Task: estimate the GGA-PBEsol result for Ti2Mn3Fe (R-3m).
Answer: formation energy -0.32 eV/atom

Q: What does GFN1-xTB (tight binding) give for GaAl2As3 (Cmc21) (remark: without LO-TO splitting)?
A: The top zone-centre optical mode is 349 cm^-1.

Q: What does r²SCAN give for La3Y3Mg2InAl3 (Imm2)?
A: The average nearest-neighbor distance around Mg (CN = 8) is 3.288 Å.

Q: What does r²SCAN give for 3C-silicon carbide (+1.5% [110]/[001] shear strain)?
A: The strain-induced change in total energy is 1.905 meV per atom and the tangential stress is 3.947 GPa.